Simulation summary

Crystal	Space group	Case	Method	Remark	Result
monoclinic HfO2	P21/c	F on O's site next to S on O's site, charge -1, on the O site with 3 Hf at 2.04 to 2.14 Å	DFT-r2SCAN	-	Hf Bader charge (one atom, 1.8 Å from the defect center) 2.20 e; O Bader charge (one atom, 2.4 Å from the defect center) -1.32 e; q_Bader(Hf) for one atom 2.9 Å from the defect center (lower of 2 distinct values at this distance) 2.48 e; Hf QTAIM charge (single atom, 2.9 Å from the defect centre, higher-valued of 2 site types there) 2.65 e; Hf Bader charge (one atom, 3.1 Å from the defect center) 2.44 e; O Bader charge (one atom, 3.1 Å from the defect center) -1.39 e
single Hf atom on free-standing monolayer 1H-MoSe2 with one Se of the top layer substituted by O	-	as adsorbed, bottom-side approach	r2SCAN+rVV10	-	Bader charge of Hf 1.42 e; Hirshfeld magnetic moment of Hf 0.44 μ_B; net spin magnetization 2 μ_B; r_min(Hf–Se) 2.39 angstrom; r_min(Hf–Mo) 2.71 angstrom
hafnon (hafnium silicate)	-	V(O)-Si(Hf) complex, charge -2, atom: Hf with 7 O at 2.03 to 2.34 Å, 2.2 Å from the defect	DFT-r2SCAN	-	net Bader charge on Hf in the ground state 2.61 e; defect-induced change in the Bader charge on hafnium -0.13 e
rhodium silicide	Pnma, no. 62	Hf(Si) center	DFT-r2SCAN	-	Bader charge on Hf 1.75 e; atomic magnetic moment of hafnium 0 μ_B; relaxation volume ΔV_rel 10.4 Å^3; shortest hafnium-rhodium distance 2.53 angstrom; shortest hafnium-silicon distance 2.81 angstrom
excess Hf atom in non-crystalline W50Si20N30	-	inserted into the largest voids, then relaxed, average over sites	DFT-r2SCAN	a learned potential made the glass	q_Bader(Hf) at the lowest-barrier saddle point 1.82 e; atomic volume of Hf from Bader analysis, saddle point of the easiest hop 12.8 Å^3; magnetic moment of Hf at the saddle point of the jump with the lowest migration barrier 0 μ_B; shortest interatomic distance to Hf at the saddle point of the minimum-barrier jump 2.07 angstrom
titanium diboride	P6/mmm, no. 191	hafnium diffusion via vacancies, replacing titanium, with a titanium-site vacancy as its partner	DFT-r2SCAN	-	net Bader charge of the Hf atom in the transition state 1.70 e; Hf magnetic moment at the saddle point 0 μ_B; defect relaxation volume in the saddle-point configuration 7.7 Å^3; shortest Hf-B interatomic distance at the saddle point 2.17 angstrom; shortest Hf-Ti interatomic distance at the saddle point 2.71 angstrom
HfB2	P6/mmm	AlB2-type structure	DFT-r2SCAN	-	QTAIM atomic charge of Hf surrounded by 12 B 1.64 e; Bader charge of B on the site with 3 B neighbors -0.82 e